First-principles data

| formula | theory | remark | result |
|---|---|---|---|
| Sr3P2O8 (0001) with an iridium (111) overlayer | r2SCAN+rVV10 | this method failed a lab check: work of separation | work of interfacial separation 0.654 J m⁻² |
| CuMnAs (100) with a LiGa (111) overlayer | r2SCAN+rVV10 | - | work of interfacial separation 1.23 J m⁻²; shortest interfacial contact distance 2.48 Å; junction contact potential -1.24 eV |
| hexagonal molybdenum ditelluride (0001) with a potassium lanthanum sulfide (10-14) overlayer | r2SCAN+rVV10 | - | work of interfacial separation 0.344 J m⁻²; shortest interfacial contact distance 3.66 Å; interface dipole -0.154 eV |
| AlO2H (100) with a ruthenium aluminide (110) overlayer, lattice match 2 | r2SCAN+rVV10 | this method failed a lab check: work of separation | work of interfacial separation 0.485 J m⁻² |
| strontium germanate (10-1)/YCuS2 (100) interface | r2SCAN+rVV10 with HSE06 band edges | - | valence band lineup (SrGeO3 measured from YCuS2) -3.06 eV; conduction band lineup (SrGeO3 measured from YCuS2) -0.442 eV |
| Fm-3m Ag(110) on P21/c NdCuS2(001) | r2SCAN+rVV10 with HSE06 band edges | this method failed a lab check: a barrier's change between two metals on one substrate; 4f levels left out | E_c − E_F at the interface 0.649 eV; E_F − E_v at the interface 1.42 eV |
| silver zinc tin sulfide (001) with an aluminum phosphide (100) overlayer | r2SCAN+rVV10 | - | work of interfacial separation 1.72 J m⁻²; shortest interfacial contact distance 2.39 Å; interface dipole 1.30 eV |
| hexagonal gallium nitride (10-10)/strontium oxide (100) interface | r2SCAN+rVV10 with HSE06 band edges | - | valence band lineup (GaN measured from SrO) 1.21 eV; conduction band lineup (GaN measured from SrO) -0.362 eV |